{"formula": "Cd₂Zn₂Pd₄PtNi₃Sc₄", "sg": "Fmm2", "xc": "SG4", "remark": "doubtful: it includes the strain energy of another functional's geometry", "energy of mixing from Sc2Pt2Pd2ZnCd and Sc2Ni2Pd2ZnCd in the P-4m2 structure [meV/atom]": 2.817}